Computed values

Q: What does r2SCAN ΔSCF on r2SCAN+rVV10 geometries give for an O atom (in Cl2HO3Si; bonded to H and O; accepting an H bond from O, donating an H bond to O) of the adsorbed product of the step O-SiHCl2* + O3 → O-SiCl2(OOOH)* (earlier: SiHCl3 binds at O-H and loses Cl as HCl) on α-cristobalite SiO2(101) with 4.9 single silanols per nm² (coverage 0.61 per nm²) (remark: its lab check passed, but had no case like this; the product may have lower forms)?
A: The O 1s initial-state shift vs. the substrate line is 1.77 eV.

Q: What does r2SCAN ΔSCF on r2SCAN+rVV10 geometries give for an O atom (in CHO2; bonded to C, and to 2 La of the surface; accepting an H bond from O) of the adsorbed product of the step OH* + HCOOH → O2CH* + H2O on hydroxylated hexagonal La2O3(0001), with 10.0 OH per nm² (coverage 0.83 per nm²) (remark: its lab check passed, but had no case like this; one of several forms of this termination; the surface is metastable, as it has a lower form; the substrate's O line converged slowly; the product may have lower forms)?
A: The O 1s initial-state shift vs. the substrate line is 2.31 eV.

Task: estimate the r2SCAN ΔSCF on r2SCAN+rVV10 geometries result for an O atom (in C5CrO5; bonded to C, and to Hf of the surface; one of 2 alike) of the adsorbed product of the step Cr(CO)6 → Cr(CO)5* + CO on monoclinic HfO₂(-111) hydroxylated to 2.3 bridged and 2.3 terminal OH groups/nm² (0.76 nm⁻² coverage) (remark: its lab check passed, but had no case like this; the product may have lower forms).
Answer: O 1s initial-state shift vs. the substrate line 2.74 eV

Q: What does PBEsol ΔSCF on HSE06 geometries give for an O atom (bonded to 4 Zr at 2.11 to 2.36 Å; 2.2 Å from the defect's centre; 5.9 Å into the amorphous ZrO2 from the interface) at an O vacancy (charge +1; spin moment 1 μB; 5.6 Å into the amorphous ZrO2 from the interface) in a stack of amorphous ZrO2 on amorphous Al2O3 (remark: atoms' shifts narrowly missed their lab check; one small model of the interface; includes a wider rearrangement of the stack)?
A: The ΔE_init(O 1s) relative to the mean binding energy inside defect-free a-ZrO₂ is 0.64 eV and the O 1s CLS, screening part (ref. mean line inside defect-free a-ZrO₂) is -0.06 eV.

Task: estimate the r2SCAN ΔSCF on r2SCAN+rVV10 geometries result for an O atom (in C2F3O2; bonded to C, and to Y of the surface) of the adsorbed product of the step OH* + CF3COOH → O2CCF3* + H2O on hydroxylated bixbyite Y2O3(111), with 3.1 bridging OH per nm² (coverage 0.52 per nm²) (remark: not checked against measurements; the product may have lower forms).
Answer: initial-state contribution to the oxygen 1s chemical shift from oxygen bonded to carbon in CF₃COOH vapour -1.21 eV

Task: estimate the PBEsol ΔSCF on HSE06 geometries result for an O atom (bonded to 2 Ge at 1.74 to 1.77 Å with an angle of 132°; 3.3 Å from the defect's centre; 0.6 Å into the amorphous GeO2 from the interface) at a Ge dangling bond (backed by three Ge) (charge 0; spin moment 1 μB; 0.9 Å into the Ge from the interface) in a stack of GeO2 on Ge(110) (remark: atoms' shifts narrowly missed their lab check; one small model of the interface).
Answer: O 1s initial-state shift referenced to the same atom without the defect -0.03 eV and final-state (screening) contribution to the O 1s binding energy shift relative to the same atom in the defect-free structure -0.03 eV

Task: estimate the r2SCAN ΔSCF on r2SCAN+rVV10 geometries result for an O atom (in O2; bonded to O, and to Ge of the surface; one of 2 alike) of reacted O3 (split into O (on Ge) and O2 (on Ge)) on Ge(100)-(2×1) with every dimer capped by one OH and one H, the OH groups aligned on one side of the row (0.78 nm⁻² coverage) (remark: not checked against measurements; other products may be lower).
Answer: O 1s core-level shift in the initial-state approximation (referenced to O bonded to O in gas-phase O₃) -1.95 eV

Q: What does r2SCAN ΔSCF give for the Sr_La–Mg_Al complex in rhombohedral LaAlO₃ (charge 0, atom: O with 1 O at 1.54 Å, 1 Al at 1.89 Å, 1 Mg at 2.19 Å, 3 La at 2.57 to 3.06 Å and 1 Sr at 2.85 Å, 2.2 Å from the defect) (remark: such values missed their lab check)?
A: The O 1s BE shift due to initial-state effects, relative to the perfect lattice is 3.20 eV.